aluminum nitride (AlN) [P6<sub>3</sub>mc, #186], ordered alloy with C substituting for 1 of 8 N atoms, wurtzite structure, neutral Al8N7C cell of symmetry Cm, in tension along [0001], other stresses relaxed by RPBE (remark: the cell distorts with no load, and only one orientation of that was followed) → σ<sub>true</sub> at 14.2% tensile strain 33.7 GPa, σ<sub>true</sub> at 15% tensile strain 33.7 GPa, σ<sub>true</sub> at 15.6% tensile strain 33.2 GPa, σ<sub>true</sub> at 16.2% tensile strain 32.3 GPa
Si [Fd-3m], under a constant hydrostatic pressure of 8 GPa, in tension along [100], other stresses relaxed, stress and strain counted from the hydrostatic state by RPBE → σ<sub>true</sub> at 1% tensile strain 1.30 GPa, σ<sub>true</sub> at 2.5% tensile strain 3.32 GPa, σ<sub>true</sub> at 5% tensile strain 6.86 GPa, σ<sub>true</sub> at 7.5% tensile strain 10.6 GPa, σ<sub>true</sub> at 10% tensile strain 14.3 GPa, σ<sub>true</sub> at 12.5% tensile strain 18.0 GPa